First-principles data

scalar-relativistic PBE0 run on an isolated pair of neutral V and Kr atoms, lowest electronic state found, head-on collision, by centre-of-mass energy (remark: not checked against measurements) finished: distance of closest approach (at 1000 eV) = 0.558 Å, distance of closest approach (at 3000 eV) = 0.3871 Å
scalar-relativistic LDA run on free pair of neutral arsenic and thallium atoms, lowest electronic state found, head-on collision, by centre-of-mass energy (remark: not checked against measurements) finished: distance of closest approach (at 300 eV) = 0.935 Å, distance of closest approach (at 1000 eV) = 0.694 Å, distance of closest approach (at 3000 eV) = 0.509 Å
scalar-relativistic LDA run on free pair of neutral iron and gallium atoms, lowest electronic state found, head-on collision, by centre-of-mass energy (remark: not checked against measurements) finished: distance of closest approach (at 1 eV) = 1.681 Å, distance of closest approach (at 3 eV) = 1.596 Å, distance of closest approach (at 10 eV) = 1.431 Å, distance of closest approach (at 30 eV) = 1.223 Å, distance of closest approach (at 100 eV) = 0.977 Å, distance of closest approach (at 300 eV) = 0.756 Å
scalar-relativistic MP2 run on free pair of neutral bromine and palladium atoms, lowest electronic state found, head-on collision, by centre-of-mass energy (remark: not checked against measurements; less sure, as one determinant describes the pair poorly) finished: distance of closest approach (at 3000 eV) = 0.4643 Å
scalar-relativistic MP2 run on free pair of neutral beryllium and oxygen atoms, lowest electronic state found, head-on collision, by centre-of-mass energy (remark: not checked against measurements; less sure, as one determinant describes the pair poorly) finished: distance of closest approach (at 3000 eV) = 0.0913 Å
scalar-relativistic Hartree-Fock run on an isolated pair of neutral B and Cu atoms, lowest electronic state found, head-on collision, by centre-of-mass energy (remark: not checked against measurements) finished: distance of closest approach (at 1 eV) = 1.580 Å, distance of closest approach (at 3 eV) = 1.414 Å, distance of closest approach (at 10 eV) = 1.161 Å, distance of closest approach (at 30 eV) = 0.917 Å, distance of closest approach (at 100 eV) = 0.688 Å, distance of closest approach (at 300 eV) = 0.509 Å
scalar-relativistic LDA run on an isolated pair of neutral Si and Ag atoms, lowest electronic state found, head-on collision, by centre-of-mass energy (remark: not checked against measurements) finished: distance of closest approach (at 1 eV) = 1.712 Å, distance of closest approach (at 3 eV) = 1.630 Å, distance of closest approach (at 10 eV) = 1.459 Å, distance of closest approach (at 30 eV) = 1.247 Å, distance of closest approach (at 100 eV) = 0.999 Å, distance of closest approach (at 300 eV) = 0.776 Å
scalar-relativistic r²SCAN run on an isolated pair of neutral Ne and Fe atoms, lowest electronic state found, head-on collision, by centre-of-mass energy (remark: not checked against measurements) finished: distance of closest approach (at 1000 eV) = 0.404 Å, distance of closest approach (at 3000 eV) = 0.2576 Å
scalar-relativistic r²SCAN run on free pair of neutral gallium and niobium atoms, lowest electronic state found, head-on collision, by centre-of-mass energy (remark: not checked against measurements) finished: distance of closest approach (at 1 eV) = 1.940 Å, distance of closest approach (at 3 eV) = 1.822 Å, distance of closest approach (at 10 eV) = 1.602 Å, distance of closest approach (at 30 eV) = 1.359 Å, distance of closest approach (at 100 eV) = 1.078 Å, distance of closest approach (at 300 eV) = 0.833 Å
scalar-relativistic PBE0 run on free pair of neutral hydrogen and zinc atoms, lowest electronic state found, head-on collision, by centre-of-mass energy (remark: not checked against measurements) finished: distance of closest approach (at 1000 eV) = 0.1608 Å, distance of closest approach (at 3000 eV) = 0.0813 Å
scalar-relativistic r²SCAN run on free pair of neutral calcium and lutetium atoms, lowest electronic state found, head-on collision, by centre-of-mass energy (remark: not checked against measurements) finished: distance of closest approach (at 1000 eV) = 0.601 Å, distance of closest approach (at 3000 eV) = 0.4297 Å
scalar-relativistic MP2 run on free pair of neutral oxygen and platinum atoms, lowest electronic state found, head-on collision, by centre-of-mass energy (remark: not checked against measurements; lacks spin-orbit coupling, which matters here) finished: distance of closest approach (at 1 eV) = 1.363 Å, distance of closest approach (at 3 eV) = 1.325 Å, distance of closest approach (at 10 eV) = 1.232 Å, distance of closest approach (at 30 eV) = 1.089 Å, distance of closest approach (at 100 eV) = 0.884 Å
scalar-relativistic LDA run on free pair of neutral potassium and ruthenium atoms, lowest electronic state found, head-on collision, by centre-of-mass energy (remark: not checked against measurements) finished: distance of closest approach (at 1 eV) = 1.755 Å, distance of closest approach (at 3 eV) = 1.660 Å, distance of closest approach (at 10 eV) = 1.490 Å, distance of closest approach (at 30 eV) = 1.280 Å, distance of closest approach (at 100 eV) = 1.020 Å, distance of closest approach (at 300 eV) = 0.800 Å
scalar-relativistic PBE0 run on free pair of neutral aluminum and zirconium atoms, lowest electronic state found, head-on collision, by centre-of-mass energy (remark: not checked against measurements) finished: distance of closest approach (at 1000 eV) = 0.508 Å, distance of closest approach (at 3000 eV) = 0.3342 Å
scalar-relativistic ωB97M-V run on free pair of neutral cobalt and iodine atoms, lowest electronic state found, head-on collision, by centre-of-mass energy (remark: not checked against measurements) finished: distance of closest approach (at 1 eV) = 1.846 Å, distance of closest approach (at 3 eV) = 1.760 Å, distance of closest approach (at 10 eV) = 1.590 Å, distance of closest approach (at 30 eV) = 1.370 Å, distance of closest approach (at 100 eV) = 1.098 Å, distance of closest approach (at 300 eV) = 0.867 Å
scalar-relativistic PBE0 run on an isolated pair of neutral Sb and La atoms, lowest electronic state found, head-on collision, by centre-of-mass energy (remark: not checked against measurements) finished: distance of closest approach (at 1000 eV) = 0.743 Å, distance of closest approach (at 3000 eV) = 0.535 Å
scalar-relativistic LDA run on free pair of neutral strontium and lead atoms, lowest electronic state found, head-on collision, by centre-of-mass energy (remark: not checked against measurements; lacks spin-orbit coupling, which matters here) finished: distance of closest approach (at 1 eV) = 2.337 Å, distance of closest approach (at 3 eV) = 2.157 Å, distance of closest approach (at 10 eV) = 1.868 Å, distance of closest approach (at 30 eV) = 1.576 Å, distance of closest approach (at 100 eV) = 1.254 Å
scalar-relativistic CCSD(T) run on free pair of neutral magnesium and iodine atoms, lowest electronic state found, head-on collision, by centre-of-mass energy (remark: not checked against measurements) finished: distance of closest approach (at 1 eV) = 1.966 Å, distance of closest approach (at 3 eV) = 1.856 Å, distance of closest approach (at 10 eV) = 1.638 Å, distance of closest approach (at 30 eV) = 1.355 Å, distance of closest approach (at 100 eV) = 1.028 Å, distance of closest approach (at 300 eV) = 0.783 Å
scalar-relativistic CCSD(T) run on free pair of neutral niobium and ruthenium atoms, lowest electronic state found, head-on collision, by centre-of-mass energy (remark: not checked against measurements) finished: distance of closest approach (at 1000 eV) = 0.675 Å, distance of closest approach (at 3000 eV) = 0.4782 Å
scalar-relativistic MP2 run on an isolated pair of neutral Se and Os atoms, lowest electronic state found, head-on collision, by centre-of-mass energy (remark: not checked against measurements; lacks spin-orbit coupling, which matters here) finished: distance of closest approach (at 1 eV) = 1.737 Å, distance of closest approach (at 3 eV) = 1.682 Å, distance of closest approach (at 10 eV) = 1.559 Å, distance of closest approach (at 30 eV) = 1.385 Å, distance of closest approach (at 100 eV) = 1.149 Å
scalar-relativistic LDA run on free pair of neutral rhodium and tantalum atoms, lowest electronic state found, head-on collision, by centre-of-mass energy (remark: not checked against measurements; lacks spin-orbit coupling, which matters here) finished: distance of closest approach (at 1 eV) = 1.613 Å, distance of closest approach (at 3 eV) = 1.577 Å, distance of closest approach (at 10 eV) = 1.491 Å, distance of closest approach (at 30 eV) = 1.353 Å, distance of closest approach (at 100 eV) = 1.146 Å
scalar-relativistic MP2 run on free pair of neutral manganese and iodine atoms, lowest electronic state found, head-on collision, by centre-of-mass energy (remark: not checked against measurements; less sure, as one determinant describes the pair poorly) finished: distance of closest approach (at 1 eV) = 1.987 Å, distance of closest approach (at 3 eV) = 1.892 Å, distance of closest approach (at 10 eV) = 1.670 Å
scalar-relativistic PBE0 run on free pair of neutral chlorine and lanthanum atoms, lowest electronic state found, head-on collision, by centre-of-mass energy (remark: not checked against measurements) finished: distance of closest approach (at 1000 eV) = 0.589 Å, distance of closest approach (at 3000 eV) = 0.4018 Å
scalar-relativistic ωB97M-V run on free pair of neutral barium and osmium atoms, lowest electronic state found, head-on collision, by centre-of-mass energy (remark: not checked against measurements) finished: distance of closest approach (at 300 eV) = 1.018 Å, distance of closest approach (at 1000 eV) = 0.766 Å, distance of closest approach (at 3000 eV) = 0.565 Å
scalar-relativistic CCSD(T) run on free pair of neutral silver and hafnium atoms, lowest electronic state found, head-on collision, by centre-of-mass energy (remark: not checked against measurements) finished: distance of closest approach (at 300 eV) = 0.953 Å
scalar-relativistic ωB97M-V run on free pair of neutral zirconium and palladium atoms, lowest electronic state found, head-on collision, by centre-of-mass energy (remark: not checked against measurements) finished: distance of closest approach (at 1 eV) = 1.821 Å, distance of closest approach (at 3 eV) = 1.733 Å, distance of closest approach (at 10 eV) = 1.573 Å, distance of closest approach (at 30 eV) = 1.377 Å, distance of closest approach (at 100 eV) = 1.132 Å, distance of closest approach (at 300 eV) = 0.911 Å
scalar-relativistic PBE0 run on free pair of neutral gallium and gold atoms, lowest electronic state found, head-on collision, by centre-of-mass energy (remark: not checked against measurements) finished: distance of closest approach (at 1 eV) = 1.826 Å, distance of closest approach (at 3 eV) = 1.750 Å, distance of closest approach (at 10 eV) = 1.597 Å, distance of closest approach (at 30 eV) = 1.397 Å, distance of closest approach (at 100 eV) = 1.147 Å, distance of closest approach (at 300 eV) = 0.908 Å
scalar-relativistic ωB97M-V run on free pair of neutral titanium and ruthenium atoms, lowest electronic state found, head-on collision, by centre-of-mass energy (remark: not checked against measurements) finished: distance of closest approach (at 1 eV) = 1.491 Å, distance of closest approach (at 3 eV) = 1.447 Å, distance of closest approach (at 10 eV) = 1.347 Å, distance of closest approach (at 30 eV) = 1.201 Å, distance of closest approach (at 100 eV) = 0.994 Å, distance of closest approach (at 300 eV) = 0.796 Å
scalar-relativistic ωB97M-V run on free pair of neutral neon and lead atoms, lowest electronic state found, head-on collision, by centre-of-mass energy (remark: not checked against measurements; lacks spin-orbit coupling, which matters here) finished: distance of closest approach (at 1 eV) = 2.104 Å, distance of closest approach (at 3 eV) = 1.839 Å, distance of closest approach (at 10 eV) = 1.548 Å, distance of closest approach (at 30 eV) = 1.291 Å, distance of closest approach (at 100 eV) = 1.020 Å
scalar-relativistic ωB97M-V run on free pair of neutral boron and zirconium atoms, lowest electronic state found, head-on collision, by centre-of-mass energy (remark: not checked against measurements) finished: distance of closest approach (at 1 eV) = 1.472 Å, distance of closest approach (at 3 eV) = 1.390 Å, distance of closest approach (at 10 eV) = 1.227 Å, distance of closest approach (at 30 eV) = 1.031 Å, distance of closest approach (at 100 eV) = 0.797 Å, distance of closest approach (at 300 eV) = 0.577 Å
scalar-relativistic r²SCAN run on an isolated pair of neutral B and Pt atoms, lowest electronic state found, head-on collision, by centre-of-mass energy (remark: not checked against measurements) finished: distance of closest approach (at 300 eV) = 0.625 Å, distance of closest approach (at 1000 eV) = 0.4234 Å, distance of closest approach (at 3000 eV) = 0.2773 Å
scalar-relativistic CCSD(T) run on free pair of neutral boron and silver atoms, lowest electronic state found, head-on collision, by centre-of-mass energy (remark: not checked against measurements) finished: distance of closest approach (at 1 eV) = 1.515 Å, distance of closest approach (at 3 eV) = 1.418 Å, distance of closest approach (at 10 eV) = 1.235 Å, distance of closest approach (at 30 eV) = 1.025 Å, distance of closest approach (at 100 eV) = 0.797 Å, distance of closest approach (at 300 eV) = 0.597 Å